First-principles data

Q: What does r2SCAN molecular dynamics give for the recoil ejection of TiO from the surface of initially bare TiN(100), then modified (N replaced by 2 O: 8.4 per nm²) (kick along the outward normal to the group TiO as a whole with ligands that it shared with its neighbours, which has 3 Ti-O and 1 O-Ti bonds to the surface and whose Ti lies 0.61 Å below the highest atom, 0.71 nm² cell at 0 K, one trajectory after a recoil of 13.89 eV)?
A: The surface-normal KE of TiO at 93.9 fs is 0.96 eV, the surface-normal KE of TiO at 127.59 fs is 0.54 eV and the surface-normal KE of TiO at 172.5 fs is 0.34 eV.